Computed values

amorphous In-Zn oxide (In:Zn = 5:1), O atom (bonded to 3 In and 1 Zn; 2.25 Å from the defect) at interstitial H (charge -1; as H on metal; nearest metals In at 1.7 Å, In at 2.5 Å, In at 3.1 Å, In at 3.3 Å and In at 3.4 Å) by LAK on r²SCAN geometries (remark: such values missed their lab check; a learned potential made the glass; usually not the lowest form at this charge; includes a lasting rearrangement of the glass) => quadrupole coupling C_Q of ¹⁷O 3.68 MHz
gaseous Si(N(CH3)2)(OCH3)3 by ωB97X-D3(BJ) => dipole moment 0.97 D
decomposition of SiCl4* to SiCl3* + Cl* over silicon-terminated tetragonal WSi2(112) with preadsorbed nitrogen (7.2 atoms/nm²), 1.24 nm² surface supercell by optB88-vdW//rev-vdW-DF2 (remark: the same calculation in rev-vdW-DF2 missed its lab check on clean surfaces' barriers; the barrier may be too high, as the path starts above the reactants' lowest state; the saddle has no imaginary mode on a rigid slab; the surface itself rearranges; the layer rearranges into a higher form than its reference, and a lower one may exist; the clean surface's value is doubtful) => energy of the transition state less that on the clean surface, both relative to the gas 0.70 eV
4H-SiC (P63mc), Se on C's site, 4H polytype, hexagonal (h) C site, neutral by PBEsol (partly with r²SCAN force constants) + T-matrix (remark: not checked against measurements; from a small supercell, whose images affect the defect strongly) => lowest resonant phonon-scattering frequency (sharp or broad, from the scattering phase shifts) 4.5 THz
rock salt MgO, nitrogen replacing oxygen next to lithium replacing magnesium, charge -1, spin 1/2, about C4v symmetry, nucleus: Mg with 5 O at 2.06 to 2.11 Å and 1 N at 2.14 Å, 2.14 Å from the atom with the most spin by DFT-HSE06 => quadrupole coupling eQVzz/h of ²⁵Mg 2.40 MHz, field-gradient asymmetry η 0.00, net spin on the atom (in its Voronoi cell) 0.049 electrons, net s spin on the atom (in its PAW sphere) 0.005 electrons, net p spin on the atom (in its PAW sphere) 0.010 electrons, net d spin on the atom (in its PAW sphere) 0.006 electrons
adsorbate-free NiAl(110), ordered monolayer of the thiol C4H10S (R-SH → RS* + ½ H2, R = butyl), packing density 4.33 molecules/nm², 1 per supercell by BEEF-vdW on rev-vdW-DF2 geometries (remark: this kind of calculation missed its lab check; such changes were mostly too negative) => change in work function on coating -1.20 eV
surface reaction Mo(CH2CHCHCH2)3_ads → Mo(CH2CHCHCH2)2(CH2CHCCH2)_ads + H_ads on Mo(110) with 9.1 × 10¹⁴ cm⁻² of preadsorbed NH, 1.75 nm² surface supercell by rev-vdW-DF2 (remark: this method missed its lab check on clean surfaces' barriers; the layer has a lower arrangement that the search missed; any barrier to entering the layer is left out) => energy of the transition state relative to the gas-phase reactant -0.92 eV
extra O atom at an interstitial site near the amorphous Al2O3/amorphous In3GaZn2O8 interface, inside the amorphous Al2O3 film, 5.6 Å off interface 1, 0 state bonded to 1 aluminum and 1 oxygen, -2 state bonded to 3 aluminum by DFT-HSE06 (remark: one site in one model; the defect moves or rebonds away from this site; its depth differs with its charge; this method missed its lab check) => isotropic O-17 hyperfine coupling of the atom with the most spin (charge state -1) -55.3 MHz
Ga2O3 with an amorphous structure, O atom (bonded to 3 Ga; 3.43 Å from the defect) at interstitial H (charge -1; as a hydroxyl; nearest metals Ga at 2.4 Å, Ga at 2.4 Å, Ga at 2.9 Å, Ga at 3.3 Å and Ga at 3.4 Å) by LAK on r²SCAN geometries (remark: such values missed their lab check; a learned potential made the glass; metals trap two of the electrons; includes a lasting rearrangement of the glass) => quadrupole coupling C_Q of ¹⁷O 5.15 MHz
single Zr adatom at a type-A step edge (square microfacet) of Ir(111) by RPBE (remark: the same calculation in r2SCAN+rVV10 missed its lab check on metal adatoms) => adsorption energy at the step's foot, from the free atom (negative if bound) -8.443 eV
near-interface N dangling bond back-bonded to two Ga and one Al for Si3N4 on polar Al0.25Ga0.75N faces, 0.9 Å into the Al0.25Ga0.75N from interface 2, the N face, (000-1), of Al0.25Ga0.75N against Si3N4, total charge 0, reaction: N• + H2 → N-H + H by DFT-r2SCAN (remark: one path at one site in one model; not checked against measurements) => reaction energy from separated reactants to separated products -0.14 eV
4-atom Re cluster on bare β-Mo2N(001), minimum-energy configuration found, non-reacted with the surface by DFT-PBEsol (remark: the same calculation in r2SCAN+rVV10 missed its lab check; rests on an intact structure that is metastable against reacting with the surface) => binding energy per atom against isolated adatoms (positive if bound) 0.88 eV, energy to detach one atom as an isolated adatom 1.56 eV, energy per atom relative to the bulk metal 1.87 eV, binding energy per atom against free atoms (positive if bound) 6.91 eV, energy to split into adsorbed clusters of 2 and 2 atoms 2.43 eV